H transfer from adsorbed cyclo[CH₂CH₂CHCHCH] to the Mo(321) surface to form adsorbed cyclopentadiene; optB88-vdW//rev-vdW-DF2 (remark: the same calculation in rev-vdW-DF2 missed its lab check); E_TS − E_IS, with the adsorbed reactant as initial state: 0.40 eV
splitting of RuO(C₆H₆)* into co-products RuO* and C₆H₆* on the (101̄5) face of ruthenium; rev-vdW-DF2 (remark: this method missed its lab check; a bond is so stretched that an adsorbate may be little more than its pieces); E_TS − E_IS, with the adsorbed reactant as initial state: 0.30 eV